Computed values

crystal	method	remark	result
gas-phase reaction [ZnPh2]2 → 2 ZnPh2	r2SCAN-D4//PBE0-D3(BJ)	not checked against measurements; the dimer is a loose pair	dissociation enthalpy at 298 K 54.4 kJ/mol
the gas-phase reaction [Ge(NH2)2]2 → 2 Ge(NH2)2	ωB97M-V//PBE0-D3(BJ)	not checked against measurements	dissociation enthalpy at 298 K 73.8 kJ/mol; Gibbs energy of reaction at 298 K and 1 bar 19 kJ/mol; Gibbs energy of reaction at 500 K and 1 bar -20 kJ/mol; Gibbs energy of reaction at 700 K and 1 bar -58 kJ/mol
gas-phase reaction [Mg(OEt)2]2 → 2 Mg(OEt)2	ωB97M-V//PBE0-D3(BJ)	not checked against measurements	dissociation enthalpy at 298 K 282.8 kJ/mol; Gibbs energy of reaction at 298 K and 1 bar 224 kJ/mol; Gibbs energy of reaction at 500 K and 1 bar 182 kJ/mol; Gibbs energy of reaction at 700 K and 1 bar 141 kJ/mol
gas-phase reaction [NbH5]2 → 2 NbH5	CCSD(T)//PBE0-D3(BJ)	not checked against measurements	dissociation enthalpy at 298 K 300.2 kJ/mol
the gas-phase reaction [CdH2]2 → 2 CdH2	PBE0-D3(BJ)	not checked against measurements; the dimer is a loose pair	dissociation enthalpy at 298 K 27.8 kJ/mol; reaction entropy at 298 K and 1 bar 99 J/(mol K)
gas-phase reaction Zr2Br8 → 2 ZrBr4	r2SCAN-D4//PBE0-D3(BJ)	not checked against measurements	dissociation enthalpy at 298 K 22.8 kJ/mol
gas-phase reaction [Ga(OiPr)]2 → 2 Ga(OiPr)	CCSD(T)//PBE0-D3(BJ)	not checked against measurements	dissociation enthalpy at 298 K 126.8 kJ/mol
gas-phase reaction [YI3]2 → 2 YI3	CCSD(T)//PBE0-D3(BJ)	not checked against measurements	dissociation enthalpy at 298 K 206.9 kJ/mol
gas-phase reaction [ZnCl(OtBu)]2 → 2 ZnCl(OtBu)	r2SCAN-D4//PBE0-D3(BJ)	not checked against measurements	dissociation enthalpy at 298 K 193.7 kJ/mol
gas-phase reaction [Mg(iPr)2]2 → 2 Mg(iPr)2	ωB97M-V//PBE0-D3(BJ)	not checked against measurements	dissociation enthalpy at 298 K 110.3 kJ/mol; Gibbs energy of reaction at 298 K and 1 bar 52 kJ/mol; Gibbs energy of reaction at 500 K and 1 bar 11 kJ/mol; Gibbs energy of reaction at 700 K and 1 bar -30 kJ/mol
gas-phase reaction [YBr3]2 → 2 YBr3	PBE0-D3(BJ)	not checked against measurements	dissociation enthalpy at 298 K 200.4 kJ/mol; reaction entropy at 298 K and 1 bar 177 J/(mol K)
the gas-phase reaction [YCl3]2 → 2 YCl3	CCSD(T)//PBE0-D3(BJ)	not checked against measurements	dissociation enthalpy at 298 K 218.6 kJ/mol